Compound & Method & Remark & Energy at the lower step edge relative to the terrace [eV] \\
\hline
a single Sb adatom at a close-packed step of Ni(100) & RPBE & - & -0.203 \\
single Sb adatom at a square-microfacet (A-type) step on the Hf(0001) surface & r²SCAN+rVV10 & the slab's magnetism may be an artefact & -0.706 \\
single Bi adatom at a square-microfacet (A-type) step on the Rh(111) surface & r²SCAN+rVV10 & the slab's magnetism may be an artefact & -0.929 \\
In monomer at a close-packed step on Ta(110) & PBEsol & - & -0.770 \\
Fe monomer at a close-packed step on Ir(100) & PBEsol & - & -0.274 \\
a single Mg adatom at a B step (with a triangular microfacet) of Ag(111) & r²SCAN+rVV10 & - & -0.523 \\
a single Au adatom at a close-packed step of Au(100) & PBEsol & - & -0.184 \\
Mo monomer at a close-packed step on Nb(110) & r²SCAN+rVV10 & the adatom is metastable, as it's lower once it enters or rearranges the surface; the slab's magnetism may be an artefact & -1.151 \\
single Rh adatom at a square-microfacet (A-type) step on the Os(0001) surface & PBEsol & - & -1.391 \\
one adsorbed Mg atom at an A-type step (square, {100}-like step face) on Mg(0001) & PBEsol & - & -0.744 \\